First-principles data

r2SCAN+rVV10 run on Fe₂Co₃Ge (P3̄m1, no. 164), (101̄0) face, 10.3 Å slab finished: density of states within about 0.2 eV of the Fermi level = 0.349 states/eV per atom, spin polarisation near the Fermi level = -6.93 %, largest spin moment on one atom = 3.270 μB
PBEsol run on Ba₅Sr₄Mg (P4/mmm, no. 123), (101) face, 17.2 Å slab finished: density of states within about 0.2 eV of the Fermi level = 1.610 states/eV per atom